Au(111) on Al-ended LiAlO2(101) (γ-LiAlO2 structure) / r2SCAN+rVV10 with HSE06 band edges / n-SBH 3.88 eV
P4132 Nb3Al2C(100) on Pbca HfO2(010) / r2SCAN+rVV10 with HSE06 band edges (remark: this method failed a lab check: a barrier's change between two metals on one substrate) / n-SBH 1.44 eV / p-SBH 4.57 eV
Pm-3m FeCo(110) on Fm-3m Cs2PtCl6(110) / r2SCAN+rVV10 with HSE06 band edges (remark: this method failed a lab check: a barrier's change between two metals on one substrate) / n-SBH 0.498 eV / p-SBH 2.66 eV
tetragonal FePt (100) on tetragonal CuGaS₂ (110) / r2SCAN+rVV10 with HSE06 band edges (remark: this method failed a lab check: a barrier's change between two metals on one substrate) / n-SBH 1.01 eV / p-SBH 1.18 eV
orthorhombic WP₂ (021) on tetragonal MgH₂ (110), coincidence cell 3 / r2SCAN+rVV10 with HSE06 band edges (remark: this method failed a lab check: a barrier's change between two metals on one substrate) / n-SBH 1.07 eV / p-SBH 3.81 eV
Sb/ZnSe (001) contact / r2SCAN with HSE06 band edges (remark: this method failed a lab check: a barrier's change between two contacts on one III–V crystal; this method failed a lab check: a barrier's change between two nitrides or other such compounds on Si or Ge) / n-SBH 1.32 eV / p-SBH 0.969 eV; vs observed: Sb on ZnSe: Schottky barrier for electrons 1.34 eV (300 K, n-type, highest reported value)
cubic Ca (111) on antifluorite Be₂C (111) / r2SCAN+rVV10 with HSE06 band edges (remark: this method failed a lab check: a barrier's change between two metals on one substrate) / n-SBH 0.475 eV / p-SBH 1.43 eV
face-centered cubic Ag (100) on rhombohedral LaCuO₂ (01-12) / r2SCAN+rVV10 with HSE06 band edges (remark: this method failed a lab check: a barrier's change between two metals on one substrate) / n-SBH 1.36 eV / p-SBH 2.46 eV
face-centered cubic Pb (110) on C-type Dy₂O₃ (110) / r2SCAN+rVV10 with HSE06 band edges (remark: this method failed a lab check: a barrier's change between two metals on one substrate; 4f levels left out) / n-SBH 1.84 eV / p-SBH 3.66 eV
Ag (001) coating on ZrO₂ (−111) (baddeleyite type) / r2SCAN+rVV10 with HSE06 band edges / n-SBH 1.21 eV
Fm-3m Cu(111) on Fm-3m TmN(100), fit 2 / r2SCAN+rVV10 with HSE06 band edges (remark: this method failed a lab check: a barrier's change between two metals on one substrate; 4f levels left out) / n-SBH -0.132 eV / p-SBH 1.07 eV
orthorhombic AuSn₄ (001) on tetragonal Bi₂O₂Se (112) / r2SCAN+rVV10 with HSE06 band edges (remark: this method failed a lab check: a barrier's change between two metals on one substrate) / n-SBH -0.570 eV / p-SBH 1.52 eV
hexagonal MoP (10-10) on triclinic HfZrO₄ (001) [baddeleyite (001)], coincidence cell 2 / r2SCAN+rVV10 with HSE06 band edges (remark: this method failed a lab check: a barrier's change between two metals on one substrate) / n-SBH 2.19 eV / p-SBH 3.18 eV
Ni (111) coating on rock salt-type MgO (001) / r2SCAN+rVV10 with HSE06 band edges / n-SBH 3.24 eV
Co2Si-type Ni₂Ge (001) on γ-Sr₂GeSe₄ (010) / r2SCAN+rVV10 with HSE06 band edges (remark: this method failed a lab check: a barrier's change between two metals on one substrate) / n-SBH 0.860 eV / p-SBH 1.77 eV
RhSi on Si(001) / r2SCAN with HSE06 band edges (remark: this method failed a lab check: a barrier's change between two contacts on one III–V crystal; this method failed a lab check: a barrier's change between two nitrides or other such compounds on Si or Ge) / n-SBH 0.662 eV / p-SBH 0.457 eV; vs observed: RhSi on Si: Schottky barrier for electrons 0.69 eV (n-type Si), Schottky barrier for holes 0.33 eV (p-type)